We ran DFT (r2SCAN) on BiCuO$_6$Te (space group Pc) and found that its slope of ln(magnetic moment) vs. ln(volume) is 1.45 and its bulk modulus under hydrostatic loading is 137 GPa. When C$_{18}$H$_{12}$N$_2$O$_4$ (space group P-1) is calculated with r²SCAN+rVV10, the avg. Bader charge (C) is 0.34 e, the avg. Bader charge (H) is 0.09 e, the avg. Bader charge (O) is -1.17 e and the avg. Bader charge (N) is -1.23 e. When CaGe$_3$Ni$_5$ (space group P4/mbm) is calculated with DFT (r2SCAN), the plasma frequency is 2.91 eV, the root-mean-square Fermi velocity is 3.23 ×10⁵ m/s, the interconnect figure of merit ρλ is 20.3 ×10⁻¹⁶ Ω m², the minimum plasma energy ħω_p is 1.71 eV, the largest intraband plasma frequency is 3.36 eV and the ρ$_{0λ}$ along the best axis is 15.7 ×10⁻¹⁶ Ω m². We ran DFT (r2SCAN) on Al$_2$Au$_4$ScTi (space group P4/mmm) and found that its intensity reflection coefficient at 450 nm is 50 %, its intensity reflection coefficient at 550 nm is 49 %, its intensity reflection coefficient at 633 nm is 49 % and its intensity reflection coefficient at 650 nm is 50 %. When the 193Ir Mössbauer spectrum of Y3Ir2Al3 (space group Pnma) is calculated with DFT (r2SCAN), the isomer shift (IS) at the Ir site relative to Ir metal is 1.48 mm/s. We ran DFT (r2SCAN) on LaPPd$_2$ (space group Cmcm) and found that its product of resistivity and electron mean free path along the least favourable axis is 19.1 ×10⁻¹⁶ Ω m². When AlSi$_2$Y$_6$ (space group Immm) is calculated with DFT (r2SCAN), the bulk modulus under hydrostatic loading is 62.6 GPa. We ran DFT (r2SCAN) on CuRh$_2$Zr (space group P4/mmm) (remark: metallic, and in good metals electrons carry most of the heat) and found that its electronic contribution to the thermal conductivity at 300 K (Wiedemann–Franz law) is 38 W/m-K, its Pugh's ratio B/G is 2.31, its P-wave velocity V$_P$ is 5.57 km/s, its shear-wave speed c$_s$ is 2.92 km/s, its average speed of sound is 3.27 km/s, its characteristic Debye temperature Θ is 396 K and its minimum phonon thermal conductivity is 1.1 W/m-K. We ran r²SCAN+rVV10 on Bi$_2$HgSn$_2$ (space group C2/m) and found that its occupation n_5d per Hg atom is 9.9, its Hg 5d-band center vs. E$_F$ (occupied states) is -7.43 eV, its occupation n_5s per Sn atom is 1.6, its Sn 5s-band center vs. E$_F$ (occupied states) is -6.94 eV, its occupation n_5p per Sn atom is 2.5 and its Sn 5p-band center vs. E$_F$ (occupied states) is -3.13 eV. When MgIn3Sn4 (space group P4/mmm) is calculated with DFT (r2SCAN), the hyperbolic bandwidth is 0.00 eV and the ⟨ε$_2$^inter⟩ (800–2500 nm) is 66. When NpO$_6$Sr$_3$ (space group R-3) is calculated with DFT (r2SCAN), the magnetic moment per atom is 0.00 μB per atom. We ran DFT (r2SCAN) on Ca$_4$O$_{20}$Si$_4$Ti$_3$Zr (space group P-1) and found that its EFG tensor eigenvalue V$_{zz}$ for Zr is -8.52 ×10²¹ V/m², its EFG asymmetry parameter η at the Zr site is 0.28, its magnitude of the Zr quadrupole coupling constant is 36.2 MHz and its highest-frequency Zr NQR line is 10.7 MHz. We ran r²SCAN+rVV10 on ClO$_3$TlU (space group P2$_1$/m) and found that its occupation n_5f per U atom is 2.6, its occupied U 5f band center relative to the valence band maximum is -2.15 eV, its occupation n_2p per O atom is 4.4, its occupied O 2p band center relative to the valence band maximum is -2.76 eV, its occupation n_3p per Cl atom is 5.4 and its occupied Cl 3p band center relative to the valence band maximum is -1.95 eV. We ran DFT (r2SCAN) on ErMn$_6$Sn$_6$ (space group P6/mmm) and found that its elastic constant C$_{11}$ is 122 GPa, its elastic constant C$_{12}$ is 22.6 GPa, its elastic constant C$_{13}$ is 33.7 GPa, its elastic constant C$_{33}$ is 173 GPa and its elastic constant C$_{44}$ is 46.4 GPa. We ran hybrid DFT (HSE06) on (C4H6O4)(CH4N2S)2 (space group P-1) and found that its computed minimum direct band gap is 3.68 eV and its computed E$_{gap}$ with SO coupling is 3.66 eV. When LiAc2RuO6 (space group C2/m) is calculated with DFT (r2SCAN), the magnetic moment per atom is 0.00 μB per atom. We ran DFT (r2SCAN) on In$_2$NSr$_4$ (space group I4$_1$/amd) and found that its computed bandgap energy is 0.00 eV. When the 237Np Mössbauer effect in Cs$_3$F$_6$Np (space group C2/m) is calculated with DFT (r2SCAN), the δ$_{IS}$ (Np, rel. to NpAl$_2$) is 34 mm/s. When GeLa$_5$Te$_4$ (space group I4/m) is calculated with r²SCAN+rVV10, the unscreened intraband plasma energy is 3.88 eV, the minimum principal-axis bare plasma energy ħω_p,min is 3.75 eV, the lowest volume plasmon energy E$_p$ is 1.26 eV, the transparency bandwidth above the plasmon resonance is 0.00 eV, the α$_s$ (opaque sample) is 62 % and the visible transmittance T$_{vis}$ at a film thickness of 10 nm is 57 %. We ran r²SCAN+rVV10 on Bi$_4$CaIn (space group Cmcm) and found that its EFG tensor eigenvalue V$_{zz}$ for Ca is -0.72 ×10²¹ V/m², its EFG asymmetry parameter η at the Ca site is 0.89, its magnitude of the Ca quadrupole coupling constant is 0.714 MHz, its highest-frequency Ca NQR line is 0.140 MHz, its EFG tensor eigenvalue V$_{zz}$ for In is 10.6 ×10²¹ V/m² and its EFG asymmetry parameter η at the In site is 0.50. We ran DFT (r2SCAN) on GaLi$_4$ (space group R-3m) and found that its mean Bader atomic volume of lithium is 4.1 Å^3 and its mean Bader atomic volume of gallium is 65.8 Å^3. When Cl$_6$Cs$_2$Pd (space group Fm-3m) is calculated with r²SCAN+rVV10, the nearest-neighbour Pd–Cl distance is 2.34 Å and the nearest-neighbour Cs–Cl distance is 3.58 Å. When GeK$_2$Se$_4$ (space group P2$_1$/c) is calculated with r²SCAN+rVV10 shifted to the HSE06 gap, the long-wavelength index of refraction is 2.26, the ion-clamped dielectric constant is 5.13, the index of refraction n for 589 nm light is 2.45, the long-wavelength Δn is 0.185, the birefringence (λ = 589 nm) is 0.207 and the V-number is 6.9. When CsKHfO3 (space group Cmcm) is calculated with r²SCAN shifted to the HSE06 gap, the direct absorption edge (α = 1 μm⁻¹) is 5.76 eV, the computed onset–gap separation (E$_{onset}$ − E$_{gap}$) is 0.66 eV, the direct absorption edge (α = 10 μm⁻¹) is 6.52 eV, the direct absorption coefficient at 589 nm is 0.00 per μm and the η$_{max}$ of an ideal 0.5 μm thick solar cell (direct transitions only) is 0.0 %. When CuGeHf (space group P6$_3$/mmc) is calculated with DFT (r2SCAN), the occupation n_4p per Ge atom is 3.3 and the Ge 4p-band center vs. E$_F$ (occupied states) is -3.83 eV. When O$_6$Rh$_2$Sb (space group P4$_2$/mnm) is calculated with DFT (r2SCAN), the density of states at the Fermi level with spin-orbit coupling is 0.22 per eV per atom. When Al$_2$Na$_2$O$_6$Sn (space group P-31m) is calculated with DFT (r2SCAN), the n-type DOS effective mass is 0.43 mₑ, the N$_c$ at 300 K is 7.2e+18 per cm³, the CB1–CB2 separation is 3.45 eV, the hole effective mass is 5.7 mₑ, the effective hole mass for density of states calculations is 12 mₑ and the effective valence band density of states (300 K) is 1.1e+21 per cm³. We ran DFT (r2SCAN) on CsCo2As2 (space group I4/mmm) and found that its N(E$_F$) is 0.35 per eV per atom. We ran DFT (r2SCAN) on GaHo$_6$Ni$_2$ (space group Immm) (remark: metallic, and in good metals electrons carry most of the heat) and found that its Pugh's ratio B/G is 2.43, its P-wave velocity V$_P$ is 3.29 km/s, its shear-wave speed c$_s$ is 1.70 km/s, its average speed of sound is 1.90 km/s, its characteristic Debye temperature Θ is 197 K and its minimum phonon thermal conductivity is 0.45 W/m-K. We ran r²SCAN shifted to the HSE06 gap on O$_7$Pa$_2$Pb (space group R-3m) and found that its long-wavelength index of refraction is 2.48, its ion-clamped dielectric constant is 6.14, its index of refraction n for 589 nm light is 2.77, its long-wavelength Δn is 0.014, its birefringence (λ = 589 nm) is 0.124 and its direct absorption edge (α = 1 μm⁻¹) is 2.47 eV. When MnSe$_6$Ti$_3$ (space group R-3) is calculated with DFT (r2SCAN), the nearest-neighbour Ti–Se distance is 2.57 Å and the nearest-neighbour Mn–Se distance is 2.64 Å. We ran DFT (r2SCAN) on TlCr4VS8 (space group Cm) and found that its elastic constant C$_{46}$ is 9.8 GPa.